Computed values

Crystal & Case & Theory & Remark & Marcus barrier for hole capture in charge state 0 [eV] \\
\hline
w-AlN & N-on-Al antisite (N_Al), N↑ − N↓ equivalent to 1 μB at q = +1 and 0 μB at q = 0 & HISS & such barriers missed their lab check, and real ones can be far lower & 0.34 \\